First-principles data

La4RhCu3 (No. 25) by HSEsol -> DOS near E_F (about ±0.2 eV) 0.681 states/eV per atom
HfZrSnSe6 (P3m1), at 0.5 GPa by PBEsol -> DOS near E_F (about ±0.2 eV) 0.396 states/eV per atom
Zr2CrWN4 (No. 12) by PBEsol -> DOS near E_F (about ±0.2 eV) 0.338 states/eV per atom, degree of spin polarisation around E_F 13.84 %, largest single-site spin moment (m_max) 2.291 Bohr magnetons
TiPdS2 (No. 187) by r²SCAN+rVV10 -> DOS near E_F (about ±0.2 eV) 0.831 states/eV per atom, average electron speed at the Fermi level 2.426 10⁵ m/s